Simulation summary

PdTiSi2 (P2_1/m, no. 11), (010) slab, film thickness 5.3 Å by GGA-PBE → WF 4.29 eV
ε-CoSi, (001) slab, film thickness 4.4 Å by GGA-PBEsol → WF 4.72 eV [experiment: CoSi (P213): work function 4.87 eV (polycrystal)]